First-principles data

conversion of the ring species cyclo[CH2CH2CH2CH2CH2CH2CH2CH]* to cyclo[CH2CH2CH2CH2CH2CH2CHCH]* with release of H* onto Ru(0001) was studied in rev-vdW-DF2 (remark: this method missed its lab check), where its activation barrier from the adsorbed reactant equals 0.12 eV.

the splitting of CH2OH* into CH2* and OH* on the Al3Ta(110) surface with aluminum as the outermost layer was studied in rev-vdW-DF2 (remark: this method missed its lab check), where its activation barrier from the adsorbed reactant equals 0.74 eV.

the dissociation of adsorbed MoO2F into adsorbed MoO2 and F on O-precovered Mo(110) (10.7 O atoms per nm²) (1.12 nm² cell) was studied in rev-vdW-DF2 (remark: this method missed its lab check on clean surfaces' barriers; the layer rearranges into a higher form than its reference, and a lower one may exist; the layer has a lower arrangement that the search missed; the barrier may be too high, as the path starts above the reactants' lowest state; the surface itself rearranges), where its activation barrier from the adsorbed reactant equals 2.20 eV and its reverse activation barrier from the separately adsorbed products equals 1.10 eV.

Within rev-vdW-DF2, CHC(C)O* → CCO* + CH* on Rh(211) (remark: this method missed its lab check) is found to have an activation barrier from the adsorbed reactant of 0.91 eV.